Relaxed structures from a DFT study of W on Si's site at the perfect 60° dislocation in Si (Fd-3m)

They can include metastable forms and reference structures, such as a clean host or a free molecule. Learned potentials proposed many of the starting structures, and made any amorphous part.

The defect in the dipole's cell (Si575W, charge +2), relaxed in r2SCAN:
576
Lattice="18.2425 -18.9558 -1.0481 21.6862 18.9558 0.6063 0 0 15.3992" pbc="T T T"
Si 23.926 -0.36 -0.181
Si 26.098 0.498 -0.175
Si 17.631 -2.768 -0.065
Si 19.813 -16.198 0.015
Si 22.101 -15.399 0.026
Si 20.063 -6.709 0.05
Si 22.279 -5.904 0.047
Si 15.477 -3.607 0.005
Si 22.137 -3.534 -0.038
Si 24.354 -2.704 -0.016
Si 15.474 -15.431 0.082
Si 15.625 -13.081 0.143
Si 22.269 -13.029 0.073
Si 24.544 -12.267 0.112
Si 17.835 -12.244 0.093
Si 17.89 -9.885 0.109
Si 24.594 -9.87 0.108
Si 20.105 -9.075 0.083
Si 13.485 -6.856 0.148
Si 26.849 -6.644 0.118
Si 15.633 -5.966 0.087
Si 29.101 -3.318 0.144
Si 11.301 -3.179 0.143
Si 13.512 -9.184 0.179
Si 26.85 -9.072 0.166
Si 29.099 -5.769 0.182
Si 11.299 -9.925 0.346
Si 10.895 -0.931 0.331
Si 31.518 -2.688 0.369
Si 9.128 -6.141 0.484
Si 38.784 -0.428 0.524
Si 6.913 -6.777 0.604
Si 9.146 -3.855 0.591
Si 32.14 -0.382 0.563
Si 34.435 0.404 0.574
W 30.002 1.334 0.742
Si 4.99 -2.745 0.759
Si 34.94 2.722 0.756
Si 30.736 3.748 0.898
Si 32.958 6.703 0.888
Si 5.431 -0.409 0.973
Si 7.707 0.31 1.042
Si 1.135 0.415 0.979
Si 30.704 6.072 1.019
Si 8.396 2.619 1.134
Si 28.59 9.871 1.139
Si 28.414 3.086 1.257
Si 10.84 3.286 1.339
Si 10.838 5.74 1.294
Si 26.418 6.838 1.322
Si 13.085 9.052 1.312
Si 26.387 9.156 1.301
Si 24.298 13.075 1.349
Si 17.674 5.907 1.427
Si 24.284 5.942 1.38
Si 13.091 6.627 1.356
Si 19.884 6.706 1.423
Si 19.834 9.07 1.398
Si 15.342 9.849 1.374
Si 22.042 9.88 1.372
Si 15.394 12.242 1.378
Si 22.095 12.239 1.397
Si 17.665 13.01 1.417
Si 24.456 15.425 1.422
Si 15.625 2.72 1.489
Si 22.32 2.75 1.524
Si 17.834 3.542 1.506
Si 24.472 3.592 1.455
Si 17.834 15.377 1.472
Si 20.116 16.184 1.482
Si 27.746 0.033 1.584
Si 13.983 -0.46 1.671
Si 20.572 -0.409 1.712
Si 16.124 0.385 1.656
Si 22.759 0.413 1.711
Si 18.768 -3.565 1.875
Si 25.636 -3.396 1.929
Si 14.381 -2.811 1.924
Si 20.957 -2.755 1.861
Si 16.515 -16.239 1.98
Si 18.752 -15.392 1.952
Si 18.927 -13.03 2.005
Si 21.169 -12.224 1.998
Si 21.231 -9.851 2.006
Si 16.785 -9.103 2.036
Si 23.474 -9.05 2.02
Si 16.738 -6.748 2.011
Si 23.458 -6.657 1.981
Si 18.926 -5.926 1.964
Si 25.702 -5.814 2.015
Si 12.367 -3.909 2.046
Si 27.898 -2.429 1.976
Si 14.547 -12.28 2.07
Si 14.595 -9.939 2.1
Si 27.973 -9.923 2.108
Si 30.232 -6.629 2.134
Si 12.435 -6.192 2.124
Si 10.23 -9.167 2.309
Si 32.523 -5.904 2.252
Si 32.652 -3.522 2.302
Si 10.23 -6.864 2.368
Si 34.991 -2.779 2.36
Si 35.492 -0.448 2.459
Si 37.761 0.38 2.465
Si 5.863 -5.96 2.554
Si 8.126 -2.949 2.55
Si 5.939 -3.633 2.652
Si 31.164 0.517 2.654
Si 33.894 3.578 2.669
Si 10.848 -0.899 2.777
Si 31.676 2.827 2.812
Si 34.015 5.913 2.785
Si 2.18 -0.394 2.905
Si 4.471 0.407 2.941
Si 8.569 -0.668 2.963
Si 4.946 2.744 2.998
Si 29.683 6.834 2.998
Si 29.69 9.14 3.035
Si 7.295 3.465 3.061
Si 7.415 5.857 3.093
Si 27.525 6.055 3.223
Si 9.706 6.596 3.195
Si 11.962 9.894 3.219
Si 25.298 9.949 3.221
Si 12.149 2.62 3.319
Si 27.625 3.727 3.345
Si 14.283 5.871 3.302
Si 16.518 6.684 3.34
Si 23.183 6.733 3.307
Si 16.481 9.063 3.309
Si 23.13 9.087 3.29
Si 18.718 9.854 3.324
Si 18.774 12.222 3.34
Si 25.341 12.274 3.26
Si 21.011 13.029 3.333
Si 18.999 2.745 3.449
Si 25.543 2.779 3.401
Si 14.397 3.489 3.378
Si 21.182 3.559 3.43
Si 21.002 5.916 3.353
Si 21.189 15.389 3.396
Si 23.43 16.225 3.375
Si 12.696 0.303 3.499
Si 26.291 0.509 3.515
Si 17.238 -0.423 3.62
Si 24.063 -0.358 3.607
Si 19.408 0.4 3.604
Si 15.495 -3.601 3.849
Si 22.143 -3.533 3.801
Si 17.644 -2.766 3.789
Si 24.367 -2.712 3.814
Si 19.813 -16.193 3.866
Si 15.447 -15.427 3.901
Si 22.098 -15.391 3.874
Si 22.268 -13.023 3.921
Si 17.832 -12.246 3.935
Si 20.104 -9.074 3.926
Si 20.064 -6.707 3.891
Si 15.644 -5.957 3.941
Si 22.282 -5.903 3.889
Si 11.223 -3.001 3.856
Si 15.618 -13.076 3.976
Si 24.543 -12.26 3.957
Si 17.889 -9.885 3.953
Si 24.596 -9.864 3.952
Si 26.853 -9.066 4.01
Si 26.854 -6.634 3.961
Si 29.105 -5.753 4.025
Si 29.109 -3.293 3.964
Si 13.538 -9.185 4.058
Si 13.514 -6.873 4.05
Si 11.332 -9.909 4.201
Si 31.537 -2.718 4.241
Si 9.137 -6.098 4.32
Si 6.922 -6.754 4.446
Si 9.138 -3.799 4.413
Si 32.233 -0.437 4.431
Si 38.795 -0.433 4.38
Si 34.495 0.391 4.397
Si 5.013 -2.745 4.626
Si 34.899 2.731 4.573
Si 33.001 6.736 4.746
Si 1.123 0.422 4.824
Si 30.759 3.78 4.782
Si 5.528 -0.42 4.864
Si 30.788 6.08 4.867
Si 7.875 0.29 4.979
Si 8.428 2.626 4.995
Si 28.593 9.893 4.985
Si 10.844 5.744 5.148
Si 26.408 6.864 5.116
Si 26.387 9.175 5.116
Si 10.856 3.294 5.199
Si 24.284 5.946 5.227
Si 13.095 6.629 5.208
Si 13.087 9.054 5.164
Si 15.344 9.847 5.227
Si 22.042 9.882 5.223
Si 15.397 12.237 5.235
Si 22.095 12.243 5.249
Si 24.302 13.075 5.209
Si 15.614 2.721 5.335
Si 28.686 2.954 5.302
Si 24.445 3.593 5.311
Si 17.67 5.904 5.278
Si 19.881 6.706 5.275
Si 19.832 9.071 5.25
Si 17.666 13.005 5.27
Si 17.839 15.37 5.327
Si 24.469 15.428 5.286
Si 20.116 16.181 5.332
Si 22.303 2.748 5.364
Si 17.83 3.537 5.354
Si 13.852 -0.504 5.492
Si 20.603 -0.406 5.522
Si 16.021 0.374 5.487
Si 22.787 0.414 5.486
Si 27.266 -0.32 5.612
Si 18.777 -3.564 5.724
Si 20.964 -2.755 5.703
Si 16.488 -16.234 5.818
Si 18.735 -15.399 5.797
Si 21.158 -12.237 5.847
Si 23.424 -6.699 5.829
Si 18.941 -5.924 5.812
Si 12.296 -3.737 5.81
Si 25.558 -3.502 5.779
Si 14.384 -2.812 5.76
Si 27.806 -2.636 5.84
Si 18.915 -13.039 5.853
Si 14.59 -12.272 5.928
Si 21.215 -9.868 5.854
Si 16.803 -9.091 5.887
Si 23.456 -9.08 5.869
Si 16.754 -6.736 5.86
Si 12.389 -6.063 5.939
Si 25.66 -5.886 5.866
Si 14.63 -9.946 5.958
Si 27.972 -9.916 5.956
Si 30.232 -6.619 5.983
Si 10.237 -9.144 6.147
Si 32.527 -5.908 6.113
Si 10.223 -6.841 6.207
Si 32.663 -3.529 6.17
Si 34.998 -2.778 6.213
Si 35.504 -0.446 6.319
Si 37.769 0.379 6.32
Si 31.381 0.647 6.309
Si 5.882 -5.955 6.409
Si 8.189 -2.95 6.423
Si 29.096 0.864 6.393
Si 5.984 -3.624 6.516
Si 33.994 3.627 6.547
Si 31.812 2.937 6.634
Si 34.07 5.952 6.638
Si 2.153 -0.387 6.741
Si 4.428 0.419 6.754
Si 4.942 2.75 6.841
Si 29.697 6.851 6.815
Si 8.769 -0.725 6.92
Si 7.292 3.481 6.902
Si 7.413 5.868 6.937
Si 29.698 9.152 6.876
Si 27.491 6.18 7.035
Si 9.704 6.604 7.043
Si 27.548 3.897 7.09
Si 23.136 9.091 7.139
Si 11.962 9.901 7.068
Si 25.316 9.925 7.071
Si 25.359 12.26 7.11
Si 12.153 2.59 7.178
Si 25.546 2.787 7.233
Si 14.397 3.479 7.232
Si 14.28 5.863 7.154
Si 21.008 5.914 7.202
Si 16.514 6.68 7.192
Si 23.187 6.737 7.155
Si 16.478 9.06 7.162
Si 18.714 9.853 7.176
Si 18.77 12.221 7.194
Si 21.006 13.028 7.185
Si 21.179 15.389 7.249
Si 23.413 16.232 7.219
Si 18.997 2.742 7.297
Si 21.179 3.554 7.279
Si 17.241 -0.419 7.428
Si 12.761 0.277 7.423
Si 19.424 0.398 7.422
Si 25.969 0.438 7.445
Si 23.831 -0.404 7.482
Si 17.639 -2.761 7.63
Si 19.803 -16.197 7.717
Si 22.094 -15.4 7.726
Si 20.053 -6.72 7.745
Si 22.266 -5.924 7.741
Si 15.487 -3.595 7.702
Si 22.115 -3.559 7.654
Si 24.324 -2.739 7.665
Si 15.472 -15.433 7.774
Si 15.631 -13.082 7.839
Si 22.263 -13.032 7.772
Si 24.541 -12.27 7.81
Si 17.837 -12.248 7.791
Si 17.889 -9.888 7.806
Si 24.59 -9.875 7.805
Si 20.101 -9.084 7.78
Si 13.504 -6.829 7.845
Si 26.843 -6.651 7.814
Si 15.648 -5.948 7.784
Si 29.096 -3.314 7.83
Si 11.303 -3.177 7.843
Si 13.541 -9.147 7.876
Si 26.848 -9.078 7.863
Si 29.097 -5.767 7.882
Si 11.341 -9.877 8.043
Si 10.897 -0.929 8.03
Si 31.532 -2.653 8.07
Si 9.13 -6.141 8.182
Si 32.225 -0.348 8.22
Si 6.915 -6.779 8.304
Si 9.148 -3.855 8.29
Si 38.787 -0.428 8.252
Si 34.493 0.391 8.256
Si 34.942 2.726 8.439
Si 4.991 -2.746 8.46
Si 30.788 3.846 8.587
Si 33.02 6.773 8.583
Si 5.428 -0.41 8.675
Si 7.706 0.309 8.742
Si 1.135 0.416 8.695
Si 30.806 6.13 8.697
Si 29.024 0.918 8.838
Si 8.395 2.62 8.834
Si 28.593 9.87 8.838
Si 28.628 3.171 8.98
Si 10.841 3.286 9.039
Si 10.837 5.74 8.993
Si 26.415 6.845 8.998
Si 13.085 9.052 9.013
Si 26.388 9.159 8.989
Si 24.297 13.08 9.043
Si 24.441 3.588 9.145
Si 17.674 5.906 9.127
Si 24.284 5.942 9.076
Si 13.091 6.627 9.056
Si 19.883 6.707 9.121
Si 19.834 9.071 9.098
Si 15.343 9.844 9.083
Si 22.041 9.883 9.069
Si 15.396 12.236 9.093
Si 22.094 12.242 9.096
Si 17.665 13.009 9.126
Si 24.455 15.429 9.12
Si 15.629 2.72 9.189
Si 22.297 2.746 9.221
Si 17.838 3.541 9.206
Si 17.835 15.377 9.188
Si 20.116 16.185 9.191
Si 13.991 -0.457 9.369
Si 20.539 -0.417 9.404
Si 27.169 -0.309 9.406
Si 16.136 0.386 9.352
Si 22.71 0.405 9.395
Si 18.763 -3.568 9.573
Si 25.541 -3.503 9.628
Si 14.387 -2.807 9.623
Si 20.949 -2.762 9.557
Si 16.5 -16.24 9.684
Si 18.74 -15.398 9.657
Si 18.917 -13.038 9.709
Si 21.159 -12.238 9.7
Si 21.215 -9.87 9.706
Si 16.795 -9.097 9.737
Si 23.454 -9.082 9.72
Si 16.741 -6.743 9.71
Si 23.419 -6.702 9.68
Si 18.927 -5.929 9.663
Si 25.654 -5.888 9.715
Si 12.371 -3.903 9.746
Si 27.781 -2.617 9.682
Si 14.571 -12.262 9.771
Si 14.61 -9.925 9.797
Si 27.97 -9.926 9.808
Si 30.226 -6.631 9.833
Si 12.44 -6.186 9.823
Si 10.238 -9.159 10.005
Si 32.514 -5.893 9.959
Si 32.634 -3.502 10.004
Si 31.118 0.711 10.004
Si 10.234 -6.859 10.068
Si 34.976 -2.771 10.069
Si 8.129 -2.95 10.249
Si 35.451 -0.437 10.192
Si 37.734 0.38 10.192
Si 5.867 -5.964 10.254
Si 5.942 -3.636 10.353
Si 31.749 2.927 10.45
Si 33.948 3.613 10.375
Si 10.852 -0.898 10.476
Si 34.052 5.943 10.476
Si 2.18 -0.395 10.616
Si 4.47 0.407 10.646
Si 8.572 -0.667 10.662
Si 4.942 2.744 10.698
Si 29.71 6.833 10.667
Si 29.699 9.137 10.735
Si 7.292 3.464 10.761
Si 7.413 5.856 10.792
Si 27.527 6.099 10.9
Si 9.704 6.594 10.895
Si 11.96 9.892 10.919
Si 25.296 9.959 10.905
Si 12.15 2.62 11.019
Si 27.601 3.785 10.965
Si 14.284 5.87 11.002
Si 16.52 6.68 11.042
Si 23.177 6.737 10.997
Si 16.483 9.058 11.013
Si 23.13 9.091 10.985
Si 18.719 9.853 11.026
Si 18.776 12.221 11.044
Si 25.34 12.28 10.952
Si 21.013 13.028 11.036
Si 25.542 2.804 11.079
Si 14.399 3.487 11.078
Si 21.182 3.559 11.135
Si 21 5.916 11.051
Si 21.19 15.389 11.102
Si 23.431 16.224 11.078
Si 12.701 0.303 11.197
Si 19 2.743 11.155
Si 17.24 -0.423 11.326
Si 23.901 -0.393 11.344
Si 19.41 0.399 11.316
Si 26.054 0.488 11.31
Si 22.114 -3.555 11.506
Si 17.647 -2.767 11.491
Si 24.329 -2.738 11.523
Si 19.808 -16.196 11.569
Si 15.445 -15.434 11.618
Si 22.093 -15.394 11.576
Si 22.263 -13.028 11.623
Si 17.828 -12.251 11.643
Si 20.098 -9.084 11.63
Si 20.052 -6.719 11.595
Si 15.646 -5.956 11.641
Si 22.266 -5.922 11.592
Si 15.497 -3.601 11.55
Si 11.225 -2.999 11.557
Si 15.614 -13.079 11.681
Si 24.539 -12.268 11.659
Si 17.883 -9.891 11.657
Si 24.588 -9.875 11.655
Si 26.844 -9.082 11.713
Si 26.833 -6.658 11.664
Si 29.083 -5.782 11.728
Si 29.06 -3.336 11.67
Si 13.544 -9.183 11.755
Si 13.516 -6.871 11.751
Si 11.337 -9.903 11.899
Si 31.466 -2.68 11.917
Si 9.139 -6.097 12.02
Si 31.949 -0.333 11.955
Si 6.927 -6.758 12.15
Si 9.139 -3.798 12.114
Si 38.777 -0.431 12.096
Si 34.328 0.411 12.089
Si 5.016 -2.746 12.325
Si 34.896 2.724 12.274
Si 30.8 3.782 12.445
Si 33.013 6.743 12.437
Si 1.113 0.421 12.534
Si 5.534 -0.421 12.564
Si 30.801 6.085 12.555
Si 7.879 0.289 12.679
Si 8.429 2.626 12.695
Si 28.599 9.885 12.685
Si 10.843 5.744 12.848
Si 26.389 6.905 12.78
Si 26.379 9.207 12.807
Si 28.671 3.083 12.893
Si 10.856 3.294 12.898
Si 24.28 5.959 12.917
Si 13.095 6.628 12.907
Si 13.086 9.053 12.863
Si 15.342 9.849 12.927
Si 22.044 9.879 12.922
Si 15.394 12.241 12.932
Si 22.098 12.24 12.949
Si 24.306 13.07 12.909
Si 15.614 2.719 13.037
Si 24.458 3.608 12.998
Si 17.672 5.9 12.98
Si 19.883 6.703 12.976
Si 19.834 9.068 12.95
Si 17.665 13.008 12.971
Si 17.832 15.375 13.028
Si 24.473 15.424 12.986
Si 20.111 16.182 13.036
Si 22.314 2.754 13.074
Si 17.831 3.533 13.059
Si 13.851 -0.505 13.194
Si 16.021 0.372 13.192
Si 22.762 0.418 13.25
Si 20.586 -0.407 13.257
Si 27.168 -0.346 13.283
Si 18.774 -3.568 13.431
Si 20.961 -2.755 13.415
Si 16.486 -16.237 13.525
Si 18.734 -15.401 13.503
Si 23.42 -6.7 13.533
Si 18.936 -5.928 13.518
Si 12.295 -3.74 13.512
Si 25.545 -3.502 13.487
Si 14.384 -2.814 13.462
Si 18.914 -13.04 13.558
Si 14.573 -12.286 13.633
Si 21.158 -12.239 13.551
Si 21.214 -9.869 13.557
Si 16.795 -9.099 13.591
Si 23.455 -9.082 13.572
Si 16.748 -6.743 13.564
Si 12.389 -6.066 13.64
Si 25.656 -5.888 13.57
Si 27.797 -2.645 13.553
Si 14.617 -9.958 13.661
Si 27.971 -9.919 13.659
Si 30.228 -6.624 13.682
Si 10.238 -9.146 13.845
Si 32.516 -5.89 13.797
Si 32.639 -3.499 13.838
Si 10.222 -6.841 13.91
Si 34.975 -2.769 13.905
Si 35.4 -0.427 13.997
Si 37.708 0.384 14.017
Si 31.291 0.646 14.03
Si 28.875 1.008 13.96
Si 5.881 -5.956 14.107
Si 8.189 -2.95 14.123
Si 5.984 -3.625 14.216
Si 31.79 2.931 14.329
Si 33.995 3.603 14.262
Si 34.041 5.933 14.341
Si 2.162 -0.391 14.437
Si 4.433 0.418 14.451
Si 4.945 2.75 14.54
Si 29.688 6.837 14.496
Si 8.769 -0.725 14.62
Si 7.294 3.481 14.602
Si 7.413 5.867 14.639
Si 29.702 9.147 14.584
Si 27.559 3.996 14.741
Si 27.456 6.262 14.712
Si 9.704 6.603 14.744
Si 23.136 9.09 14.84
Si 11.961 9.897 14.768
Si 25.317 9.924 14.777
Si 25.359 12.259 14.815
Si 12.151 2.589 14.878
Si 25.574 2.814 14.923
Si 14.394 3.478 14.932
Si 14.28 5.863 14.854
Si 21.009 5.914 14.904
Si 16.514 6.679 14.891
Si 23.19 6.736 14.855
Si 16.479 9.058 14.858
Si 18.715 9.851 14.874
Si 18.772 12.218 14.891
Si 21.008 13.024 14.883
Si 21.182 15.384 14.945
Si 23.416 16.228 14.918
Si 19.001 2.741 15.003
Si 21.186 3.554 14.986
Si 17.232 -0.424 15.14
Si 12.757 0.276 15.122
Si 19.414 0.395 15.145
